bare C54 TiSi₂(001) surface, reaction MoCl5 → MoCl4* + Cl* at a full inhibitor layer of pyridine (bound by pyridine → C5H4N* + H*; 3.8 per nm²), less one molecule per cell,, surface cell area 1.57 nm² by r2SCAN+rVV10 (remark: the inhibitors move aside, over an unknown barrier; the slab has a lower form) -> reacting Mo-Cl distance at the transition state 3.08 Å, reacting Mo-Si distance at the transition state 2.62 Å, reacting Cl-Si distance at the transition state 3.14 Å
bare Mo(110), reaction MoOCl4 → MoOCl3* + Cl* at a full inhibitor layer of trimethoxy(propyl)silane (bound by Si(nPr)(OMe)3 → SiC5H13O2* + CH2O* + ½ H2; 2.0 per nm²), 1.54 nm² cell by r2SCAN+rVV10 (remark: an unconfirmed saddle; the inhibitors move aside, over an unknown barrier) -> transition-state Mo-Cl distance of the reacting pairs, shorter of the two 2.46 Å, max of the two reacting Mo-Cl distances at the TS 2.51 Å, reacting Mo–Mo distance in the transition state 3.77 Å